{"formula": "CH₃Br adsorbed on the Mo/N-terminated (001) surface of β-Mo₂N", "xc": "optB88-vdW//rev-vdW-DF2", "remark": "the same calculation in rev-vdW-DF2 missed its lab check on binding energies", "harmonic free energy of adsorption at 10 Pa (200 °C) [eV]": 0.19, "harmonic free energy of adsorption at 10 Pa (300 °C) [eV]": 0.41, "harmonic free energy of adsorption at 10 Pa (400 °C) [eV]": 0.62}